BiS₂ in C2/m, phosphorus-on-sulfur substitution, most favourable growth environment for this defect, position 4i, (x, y, z) = (0.42, 0, 0.47) / r²SCAN+rVV10 with HSE06 band edges (remark: further charges may be stable) / defect formation energy at mid-gap: 1.82 eV